First-principles data

* ordered InAs0.4Sb0.6 (space group Imm2): PBEsol bulk modulus 47 GPa
* Mg3Hf3Ni5Pd (space group Cmm2): PBEsol longitudinal speed of sound in a polycrystal 4.305 km/s, transverse speed of sound in a polycrystal 2.279 km/s, elastic Debye temperature 304.8 K
* LiBiSSe (space group R3m): r2SCAN theoretical band gap 1.6 eV
* ordered In0.5Al0.5S (space group I4/mcm): PBEsol volume 22 Å³ per atom